DFT results

LDA+SOC gives Si2CGe (P3m1, trigonal) (remark: doubtful: it includes the strain energy of another functional's geometry) a ΔEf of 0.37 eV per atom. PET-OMAD-S (machine-learned potential) gives Ge3Si (Cm, monoclinic) a ΔEf of 0.01 eV per atom. RPBE gives Al2CuCo (P4/mmm, tetragonal) (remark: doubtful: it includes the strain energy of another functional's geometry) a ΔEf of -0.37 eV per atom. DFT (r2SCAN) predicts that Si2C (P-3m1) (remark: doubtful: it includes the strain energy of another functional's geometry) has a ΔEf of 1.09 eV per atom.